First-principles data

CaSnO3 in Pnma, no. 62, (1 1 0) facet by DFT-r2SCAN => surface energy γ 1.44 J m⁻²
Sc2GaSi2 in P4/mbm, (210) surface by DFT-r2SCAN => surface energy γ 1.13 J m⁻²